Si8CGe7 (No. 38), -2% uniaxial strain along [100] | r²SCAN | electronic DOS in a window of about ±0.4 eV centered on the Fermi energy 0.044 states/eV per atom | E(ε) − E(0) 4.216 meV/atom | uniaxial stress (tension positive) -3.422 GPa
titanium tungsten silicide (Ti3WSi8) (No. 38) | SCAN | electronic DOS in a window of about ±0.4 eV centered on the Fermi energy 0.451 states/eV per atom
Co5Pd (Amm2), +1.5% biaxial strain in the (001) plane | AM05 | electronic DOS in a window of about ±0.4 eV centered on the Fermi energy 0.995 states/eV per atom | degree of spin polarisation around EF -61.61 % | max. atomic spin moment ms 1.728 μB
Sb (No. 123) | revPBE+D3(BJ) | electronic DOS in a window of about ±0.4 eV centered on the Fermi energy 0.513 states/eV per atom
rhodium telluride (Rh3Te8) (No. 148), -0.75% uniaxial strain along [1-100] | PW91 | electronic DOS in a window of about ±0.4 eV centered on the Fermi energy 0.366 states/eV per atom | E(ε) − E(0) 0.410 meV/atom | uniaxial stress (tension positive) -0.734 GPa
bismuth selenide (Bi2Se) (No. 164), +2% biaxial strain in the (10-10) plane | r²SCAN (remark: doubtful) | electronic DOS in a window of about ±0.4 eV centered on the Fermi energy 0.440 states/eV per atom | E(ε) − E(0) 4.154 meV/atom
LaIr3GeSi (No. 191) | GGA-PBEsol | electronic DOS in a window of about ±0.4 eV centered on the Fermi energy 0.291 states/eV per atom | energy relative to the ordered P-6m2 structure -10.09 meV/atom
intermetallic TiNb (No. 141) | rev-vdW-DF2 | electronic DOS in a window of about ±0.4 eV centered on the Fermi energy 1.615 states/eV per atom
PtNi3TiSi (P3m1) | GGA-PBEsol | electronic DOS in a window of about ±0.4 eV centered on the Fermi energy 0.716 states/eV per atom
PbSi3Ge4 (P3m1), -4.5% biaxial strain in the (0001) plane, other dimensions held | revPBE | electronic DOS in a window of about ±0.4 eV centered on the Fermi energy 0.186 states/eV per atom
ScB5N6 (P3m1) | PBE+D3(BJ) (remark: doubtful: the average over energy may be far from the value at the Fermi level itself, and can even change the other way) | electronic DOS in a window of about ±0.4 eV centered on the Fermi energy 0.105 states/eV per atom
hexagonal FeGe (No. 191), no spin | GGA-PBEsol (remark: doubtful) | electronic DOS in a window of about ±0.4 eV centered on the Fermi energy 1.572 states/eV per atom
ordered Ta0.5Nb0.5N (No. 156), at 2.5 GPa | r2SCAN+rVV10 | electronic DOS in a window of about ±0.4 eV centered on the Fermi energy 0.266 states/eV per atom
intermetallic Ru4Pt2NiAl7 (No. 99), at 4 GPa | GGA-PBEsol | electronic DOS in a window of about ±0.4 eV centered on the Fermi energy 0.437 states/eV per atom
tantalum titanium carbide (Ta5TiC6) (No. 12) | GGA-PBE | electronic DOS in a window of about ±0.4 eV centered on the Fermi energy 0.310 states/eV per atom
niobium tungsten sulfide (NbW3S8) (No. 8), -2% uniaxial strain along [010] | LAK | electronic DOS in a window of about ±0.4 eV centered on the Fermi energy 0.282 states/eV per atom